| Compound | Space group | Functional | Result |
|---|---|---|---|
| HfZrFe4 | P-3m1 | r2SCAN | ρ_calc 9.243 g/cm^3; ⟨d_NN⟩ 2.633 angstrom; lattice constant a 5.010 angstrom; length of lattice vector c 8.151 angstrom; ⟨d⟩ from the Zr site to its 16 NNs 2.973 angstrom |
| ErAlB2O6 | R-3 | PBEsol | ρ_calc 5.362 g/cm^3; ⟨d_NN⟩ 1.525 angstrom; lattice constant a 4.690 angstrom; length of lattice vector c 15.21 angstrom; ⟨d⟩ from the Er site to its 6 NNs 2.280 angstrom |